Calculated properties

Formula & Symmetry & Method & Calculated electronic band gap [eV] \\
\hline
BiTe2 & C2/m & GW (G₀W₀@r2SCAN) & 0.75 \\
Au3Fr & C2/m, #12 & HSE06 & 0.00 \\
C5H3ClCuN2O2 & Pbcm, #57 & HSE06 & 2.94 \\
caesium hexafluorohafnate & P-3m1, #164 & HSE06 & 9.58 \\
Mg2HgCdS4 & I-42m & HSE06 & 2.58 \\
KThO(AsO4) & C2/c & HSE06 & 4.56 \\
SnMgPb2Cl8 & P2/m, #10 & HSE06 & 3.65 \\
ZnBeGe2As4 & I-42m, #121 & HSE06 & 0.46 \\